Compound  Symmetry  Case  Functional  Result  measured
La4SeS3At4  Cm  -  r2SCAN+D3(BJ)  density 5.855 g/cm³; mean distance to the nearest neighbour 3.050 Å; lattice constant a 22.74 Å; lattice constant b 4.770 Å; lattice constant c 8.274 Å; β of the conventional cell 96.94 °  -
MgK2ZnH4F2  I4/mmm  -  HSE06 hybrid DFT  density 2.727 g/cm³; mean distance to the nearest neighbour 2.034 Å; lattice constant a 5.426 Å; lattice constant c 8.685 Å; mean distance from F to its 2 nearest neighbours 2.171 Å; mean distance from H to its 2 nearest neighbours 1.918 Å  -
MgO  -  +1% uniaxial deformation along [001]  r2SCAN meta-GGA  density 3.607 g/cm³; mean distance to the nearest neighbour 2.093 Å; shortest distance from O to its first shell of neighbours 2.093 Å; longest distance from O to its first shell of neighbours 2.118 Å; mean transverse strain -0.226 %  unstrained MgO (periclase, Fm-3m): density = 3.6 g/cm³ (specific gravity)
Hg4Cd2Se5S  Cm  -  r2SCAN meta-GGA  density 7.006 g/cm³; mean distance to the nearest neighbour 2.618 Å; lattice constant a 7.498 Å; lattice constant b 12.98 Å; lattice constant c 7.081 Å; β of the conventional cell 90.02 °  -
CsHSe3  P21  -  r2SCAN meta-GGA  density 3.853 g/cm³; mean distance to the nearest neighbour 2.177 Å; lattice constant a 5.177 Å; lattice constant b 8.745 Å; lattice constant c 7.261 Å; β of the conventional cell 103.5 °  -
AgNiTi4  P4/mmm  -  r2SCAN meta-GGA  density 6.276 g/cm³; mean distance to the nearest neighbour 2.713 Å; lattice constant a 2.971 Å; lattice constant c 10.73 Å; mean distance from the Ag site to its 12 nearest neighbours 2.924 Å  -
Li4K4Se3S  I4mm  -  DFT (PBEsol)  density 2.711 g/cm³; mean distance to the nearest neighbour 2.789 Å; lattice constant a 6.242 Å; lattice constant c 14.24 Å; mean distance from Se to its 4 nearest neighbours 2.622 Å; mean distance from S to its 4 nearest neighbours 2.512 Å  -
PdSr2  Fm-3m  -  DFT (PBEsol)  density 4.700 g/cm³; mean distance to the nearest neighbour 3.185 Å; lattice constant a 7.356 Å; mean distance from the Pd site to its 8 nearest neighbours 3.185 Å  -